magnesium zinc selenide MgZnSe2 [P-4m2, no. 115], point defect K_Mg, chemically ordered alloy | HSE06 (remark: this charge state isn't settled) | distance from the K atom to its nearest neighbour, Se (charge +3) 2.89 Å | displacement of the K atom from the lattice site (charge +3) 1.41 Å | distance from the K atom to its nearest neighbour, Se (charge 0) 2.95 Å | displacement of the K atom from the lattice site (charge 0) 0.46 Å | distance from the K atom to its nearest neighbour, Se (charge -1) 2.90 Å | displacement of the K atom from the lattice site (charge -1) 0.18 Å